Calculated properties

| compound | symmetry | case | functional | QTAIM (Bader) net atomic charge of Cd at the saddle point [e] | Cd magnetic moment at the saddle point [μB] | relaxation volume at the saddle point [Å^3] | shortest Cd-N interatomic distance at the saddle point [Å] | shortest Cd-Ta interatomic distance at the saddle point [Å] |
|---|---|---|---|---|---|---|---|---|
| TaN | P-6m2 | Cd migration by the vacancy mechanism, on Ta's site, paired with a vacancy of Ta | r2SCAN meta-GGA | 0.69 | 0 | 0.0 | 2.18 | 2.57 |